Calculated properties

| compound | space group | method | wavenumber of the lowest-lying optical phonon at the Brillouin zone centre (negative if imaginary) [cm⁻¹] |
|---|---|---|---|
| RhYC | No. 131 | DFT-HSE06 | 85.11 |